Computed values

compound, space group, system, theory, remark, result
PtCaGeSi2, I4mm, "Zn replacing Ge, 1 in every 9 substituted", DFT-r2SCAN, -, N(E) within ~0.4 eV of E_F 0.274 states/eV per atom
Li2PbGeS3Se, Cm, "(010) surface, 9.2 Å film", DFT-PBEsol, -, mean distance to the closest neighbouring atom 2.361 Å; film thickness measured between the outermost atomic centers 8.116 Å; shortest interatomic distance d_min 2.210 Å
Al8Hf3Sc, Cm, "Cd replacing Al (site 2 of 4), 1 in every 24 substituted", DFT-r2SCAN, -, N(E) within ~0.4 eV of E_F 0.346 states/eV per atom
NbSe2IBr, P-1, "atomically thin sheet, 1-layer-thick film", HSE06+D3(BJ), -, E_vac − E_CBM 3.8 eV
Sn2Ge3SeTe4, R3m, -, DFT-r2SCAN, -, electron effective mass m* 0.25 m0
lithium triniobate, P1, "neutral O vacancy defect (site 4 of 8), 36-atom supercell, elemental reference states", MACE-MPA-0 (machine-learned potential), -, E_f 3.9 eV
Ge3SiC, Cm, "B replacing C (next to 3 Ge and 1 Si), 1 in every 6 substituted", DFT-PBEsol, -, N(E) within ~0.4 eV of E_F 0.090 states/eV per atom
Ti10BC5Si4, P2/m, -, DFT-r2SCAN, -, calculated density 4.385 g/cc; mean distance to the closest neighbouring atom 2.231 Å; cell length a 5.335 Å; lattice parameter b 3.076 Å; c-axis lattice parameter 15.38 Å; β angle of the conventional unit cell 96.61 degrees
ScInN2, Pmma, "(100) surface, 11.3 Å film", HISS, -, valence band maximum below the vacuum level 4.5 eV
A15 niobium-germanium, Pm-3n, "Ti replacing Ge, 1 in every 8 substituted", DFT-r2SCAN, -, cell length a 5.155 Å; avg. dopant–NN distance (12 neighbors) 2.902 Å; volume change per atom 0.478 %
Au8PdMg2, C2/m, "(110) face, 7.8 Å thick", DFT-r2SCAN, -, mean distance to the closest neighbouring atom 2.762 Å; film thickness measured between the outermost atomic centers 7.141 Å; shortest interatomic distance d_min 2.695 Å
ordered In0.125Al0.875N, Pm, "C replacing N (site 2 of 8), 1 in every 16 substituted", r²SCAN+D3(BJ), doubtful: it includes the strain energy of another functional's geometry, substitutional energy 4.7 eV